[PBEsol+SOC] CaMnSb2 [P4/nmm, no. 129]: maximum spin magnetic moment on a single atom = 3.693 μB, maximum absolute site-resolved orbital moment m_orb = 0.043 μB
[mTASK] RbFeGaF6 [P312, no. 149], +3.6% shear strain between [0001] and [1-100]: maximum spin magnetic moment on a single atom = 3.821 μB